{"formula": "Ca2Ir2Ga3", "sg": "C2/m", "xc": "r²SCAN", "elastic stiffness constant C44 [GPa]": 87.7, "elastic stiffness constant C55 [GPa]": 43.1, "elastic stiffness constant C66 [GPa]": 32.4, "elastic stiffness constant C15 [GPa]": -3.4, "elastic stiffness constant C25 [GPa]": 15.1, "elastic stiffness constant C35 [GPa]": 31.2}
{"formula": "CaSc4Pd5", "sg": "P4/mmm", "xc": "r²SCAN", "elastic stiffness constant C11 [GPa]": 147, "elastic stiffness constant C12 [GPa]": 80.2, "elastic stiffness constant C13 [GPa]": 69.7, "elastic stiffness constant C33 [GPa]": 167, "elastic stiffness constant C44 [GPa]": 34.4, "elastic stiffness constant C66 [GPa]": 43.2}
{"formula": "Zr₃Ni₃PdAs₄", "sg": "Pm", "xc": "r²SCAN", "elastic stiffness constant C46 [GPa]": 1.8}
{"formula": "scheelite-type NaLaMo₂O₈", "sg": "I4̄", "xc": "r²SCAN", "elastic stiffness constant C11 [GPa]": 124, "elastic stiffness constant C12 [GPa]": 59.4, "elastic stiffness constant C13 [GPa]": 42.6, "elastic stiffness constant C33 [GPa]": 109, "elastic stiffness constant C44 [GPa]": 27.1, "elastic stiffness constant C66 [GPa]": 41.8}
{"formula": "La₄Sn₂P", "sg": "C2/m", "xc": "r²SCAN", "elastic stiffness constant C11 [GPa]": 56.8, "elastic stiffness constant C12 [GPa]": 34.5, "elastic stiffness constant C13 [GPa]": 36.9, "elastic stiffness constant C22 [GPa]": 94.5, "elastic stiffness constant C23 [GPa]": 41.3, "elastic stiffness constant C33 [GPa]": 110}
{"formula": "C₆H₈N₁₂Zn", "sg": "P1̄", "xc": "r2SCAN+rVV10", "elastic stiffness constant C44 [GPa]": 7.1, "elastic stiffness constant C55 [GPa]": 11.9, "elastic stiffness constant C66 [GPa]": 5.6, "elastic stiffness constant C14 [GPa]": 0.2, "elastic stiffness constant C15 [GPa]": 0.2, "elastic stiffness constant C16 [GPa]": -1.8}
{"formula": "Ca2Pd3ZnGa4", "sg": "P-4m2", "xc": "r²SCAN", "elastic stiffness constant C11 [GPa]": 111, "elastic stiffness constant C12 [GPa]": 58.5, "elastic stiffness constant C13 [GPa]": 86.2, "elastic stiffness constant C33 [GPa]": 113, "elastic stiffness constant C44 [GPa]": 21.8, "elastic stiffness constant C66 [GPa]": 15.2}
{"formula": "Ba5Ga5Bi", "sg": "P-6m2", "xc": "r²SCAN", "elastic stiffness constant C11 [GPa]": 63.2, "elastic stiffness constant C12 [GPa]": 18.8, "elastic stiffness constant C13 [GPa]": 13.3, "elastic stiffness constant C33 [GPa]": 68.0, "elastic stiffness constant C44 [GPa]": 18.9}
{"formula": "SrCuZn3", "sg": "Cmcm", "xc": "r²SCAN", "elastic stiffness constant C11 [GPa]": 74.4, "elastic stiffness constant C12 [GPa]": 53.0, "elastic stiffness constant C13 [GPa]": 52.7, "elastic stiffness constant C22 [GPa]": 73.3, "elastic stiffness constant C23 [GPa]": 52.9, "elastic stiffness constant C33 [GPa]": 68.6}
{"formula": "BaZnSn2F8", "sg": "P-1", "xc": "r2SCAN+rVV10", "elastic stiffness constant C24 [GPa]": 3.1, "elastic stiffness constant C25 [GPa]": 3.8, "elastic stiffness constant C26 [GPa]": 0.7, "elastic stiffness constant C34 [GPa]": -3.6, "elastic stiffness constant C35 [GPa]": 9.5, "elastic stiffness constant C36 [GPa]": -5.0}
{"formula": "ScHf₄N₄", "sg": "I4/m", "xc": "r²SCAN", "elastic stiffness constant C11 [GPa]": 388, "elastic stiffness constant C12 [GPa]": 136, "elastic stiffness constant C13 [GPa]": 118, "elastic stiffness constant C33 [GPa]": 485, "elastic stiffness constant C44 [GPa]": 131, "elastic stiffness constant C66 [GPa]": 141}
{"formula": "YTiO₃F", "sg": "C2/m", "xc": "r²SCAN", "elastic stiffness constant C11 [GPa]": 163, "elastic stiffness constant C12 [GPa]": 78.8, "elastic stiffness constant C13 [GPa]": 69.5, "elastic stiffness constant C22 [GPa]": 223, "elastic stiffness constant C23 [GPa]": 54.3, "elastic stiffness constant C33 [GPa]": 145}